Calculations on an O atom (bonded to 4 In; 2.32 Å from the defect) at an O vacancy holding two H (charge +2; as one H on metal and a hydroxyl; the missing O was bonded to 3 In and 1 Zn; nearest metals Zn at 1.8 Å, In at 2.1 Å, In at 2.4 Å, In at 2.4 Å and Ga at 3.8 Å) in amorphous InGaZnO_x (In/Ga/Zn molar ratio 2/1/1) with r²SCAN (remark: not checked against measurements; a learned potential made the glass; without the cell's charged background, about 0.2 eV higher per unit of positive charge; with the core hole its sign may differ) yield an O 1s XPS binding energy shift (initial-state approximation) referenced to the mean of all O sites in the defect-free film of 0.50 eV and a ΔE_B(O 1s, initial state) with respect to the same site in the defect-free cell of 0.64 eV.
Calculations on the gas-phase dissociative ionization e⁻ + ZnMe(CH2SiMe3) → ZnMe⁺ + CH2SiMe3 + 2 e⁻ with B2GP-PLYP-D3(BJ)//ωB97X-D3(BJ) (remark: not checked against measurements) yield an E_th (thermochemical, 0 K) of 10.40 eV.
With PBEsol (partly with r2SCAN force constants) + T-matrix and Boltzmann transport, we obtain for an O_{i} center in AlN (neutral defect, directionally averaged) (remark: the same calculation in r2SCAN missed its lab check) a 300 K lattice thermal conductivity at a defect density of 1E17 cm-3 of 312 W/mK, a κ_L at 300 K with 1 × 10¹⁸ defects/cm³ of 308 W/mK, a phonon thermal conductivity at 300 K and a defect density of 1 × 10¹⁹ cm⁻³ of 277 W/mK, a lattice thermal conductivity (LTC) with 1 × 10^20 defects/cm^3 at T = 300 K of 172 W/mK and a phonon thermal conductivity at 300 K and a defect density of 1 × 10²¹ cm⁻³ of 66.6 W/mK.
With r²SCAN, we obtain for a He_{i} center in cubic RuAl [Pm-3m] (He at its preferred site, with 2 Ru and 4 Al in its coordination shell) a q_Bader(He) of -0.17 e and a Bader atomic volume of helium of 3.8 Å^3.